We ran DFT-HSE06 on a (110)-oriented In$_3$Ir surface (Pnma, orthorhombic) (thickness t = 13.9 Å) and found that its D(E) averaged from about 0.2 eV below to about 0.2 eV above E$_F$ is 0.284 states/eV per atom.
When HgCdCa$_2$Ge$_2$ (P$\bar{4}$m2, tetragonal) is calculated with DFT-PBEsol, the V/N is 23.1 Å^3/atom.
We ran DFT-r2SCAN on a Sc-for-Hf substitution (ScHf) (15-fold site) in Sn$_2$AlHf$_5$ (C2/c, monoclinic) (substitution level 1/20) and found that its energy of substitution is -0.13 eV.
We ran HSE12 on a (11$\bar{2}$0)-oriented magnesium hexafluorostannate surface (R$\bar{3}$, rhombohedral) (thickness t = 5.3 Å) (remark: doubtful: it includes the strain energy of another functional's geometry) and found that its surface energy per unit area is 0.56 J/m².
We ran DFT-r2SCAN on Na2Ti3O7-type lithium trititanate and found that its a-axis length is 7.535 Å, its cell parameter along the b axis is 3.728 Å and its cell parameter along the c axis is 9.362 Å.
We ran r²SCAN+rVV10 on NiMgSi (P4/nmm, tetragonal) and found that its D(E) averaged from about 0.4 eV below to about 0.4 eV above E$_F$ is 0.498 states/eV per atom.
We ran DFT-HSE06 on a (110)-oriented Cu$_4$Ni$_5$Co surface (P4/mmm, tetragonal) (thickness t = 3.5 Å) (remark: doubtful: the cells may be in different spin or electronic states, so their differences needn't come from the stated change) and found that its net magnetization is 0.62 μB per atom.
We ran DFT-PBEsol on a (100)-oriented gadolinium manganite surface (Pnma, orthorhombic) (thickness t = 11.1 Å) (remark: not the ground state) and found that its electron work function is 3.94 eV.
When a neutral Cl vacancy (VCl) in LiCsTeCl$_6$ (P312, trigonal) (27-atom supercell, elemental reference states) is calculated with DFT-HSE06 (remark: doubtful: it includes the strain energy of another functional's geometry), the E$_f$ is 1.64 eV.
We ran MVS on ZnLiNaTe$_2$ (P3m1, trigonal) and found that its electron band mass is 0.20 m₀.
When Ti$_4$HfN$_5$ (Immm, orthorhombic) is calculated with DFT-PBEsol, the lowest optical phonon frequency at Γ (imaginary shown as negative) is 147.0 cm-1.
When a neutral S vacancy (site 3 of 3) in Ca2SnS4 (Ama2) (28-atom cell, from the pure elements) is calculated with DFT-PBEsol, the E$_f$ is 1.23 eV.
We ran DFT-PBEsol on a (10$\bar{1}$0)-oriented La$_2$BaSe$_3$ surface (P$\bar{3}$m1, trigonal) (thickness t = 11.3 Å) and found that its D(E) averaged from about 0.2 eV below to about 0.2 eV above E$_F$ is 0.645 states/eV per atom.
We ran PET-OMat-S (machine-learned potential) on a neutral Ar interstitial in SrPt3P (C2/m) (30-atom cell, from the pure elements) and found that its E$_f$ is 4.47 eV.
We ran SCAN on ReZnF$_6$ (R$\bar{3}$, rhombohedral) and found that its highest spin magnetic moment among all atomic sites is 2.524 μ_B.
When a (11$\bar{2}$0)-oriented PtRu surface (R$\bar{3}$m, rhombohedral) (thickness t = 8.1 Å) is calculated with DFT (LDA), the electron work function is 5.35 eV.